| Crystal | Symmetry | Functional | Formation energy [eV atom⁻¹] |
|---|---|---|---|
| tetragonal Nb2RuNiSn2 | I-42d, no. 122 | PET-OMat-S (machine-learned potential) | -0.25 |